{"formula": "gaseous Mn(OAc)2⁻", "case": "septet, anion of: bis(acetato)manganese", "xc": "B2GP-PLYP-D3(BJ)//ωB97X-D3(BJ)", "remark": "a ground state's spin is unsure", "electronic energy of the quintet relative to the septet [eV]": 0.25}
{"formula": "gaseous MnH", "case": "name: manganese monohydride", "xc": "r2SCAN-D4//ωB97X-D3(BJ)", "remark": "the quintet is spin-contaminated, so the true gap may differ much; a ground state's spin is unsure", "electronic energy of the quintet relative to the septet [eV]": 0.29}
{"formula": "gaseous Cr(PF3)", "case": "name: (trifluorophosphine)chromium", "xc": "r2SCAN-D4//ωB97X-D3(BJ)", "remark": "the quintet is spin-contaminated, so the true gap may differ much", "electronic energy of the quintet relative to the septet [eV]": 0.87}
{"formula": "gaseous Mo(NH3)", "case": "name: amminemolybdenum", "xc": "ωB97M-V//ωB97X-D3(BJ)", "remark": "a ground state's spin is unsure", "electronic energy of the quintet relative to the septet [eV]": 0.09}